1. ordered BaMg0.5Cd1.5 (space group R-3m, rhombohedral): PBEsol logarithmic average phonon frequency ω_log 7.0 meV, defect-free London length λL 74 nm, ξ_clean 37 nm, superconducting gap anisotropy on the Fermi surface 19 %, twice the first moment of the Eliashberg function α²F(ω) 84 meV²
2. AgAu (space group P-6m2, hexagonal): PBEsol logarithmic average phonon frequency ω_log 9.9 meV, twice the first moment of the Eliashberg function α²F(ω) 26 meV²
3. BaSrAl2Si2 (space group Pmm2): PBEsol logarithmic average phonon frequency ω_log 11.6 meV, defect-free London length λL 78 nm, ξ_clean 67 nm, superconducting gap anisotropy on the Fermi surface 54 %, twice the first moment of the Eliashberg function α²F(ω) 205 meV²
4. CaRh2Sn (space group Fm-3m): PBEsol logarithmic average phonon frequency ω_log 13.7 meV, twice the first moment of the Eliashberg function α²F(ω) 26 meV²